When a C atom (bonded to 1 H at 1.10 Å and 3 Si at 1.86 to 1.87 Å; bonded to the added H; 1.1 Å into the 4H-SiC from the interface) at interstitial H (charge 0; spin moment 1 μB; 0.1 Å into the 4H-SiC from the interface) in a stack of SiO₂/4H-SiC(11̄00) is calculated with HSE06 (remark: one small model of the interface), the ground-state intrinsic atomic orbital (IAO) charge on the carbon atom is -1.00 e.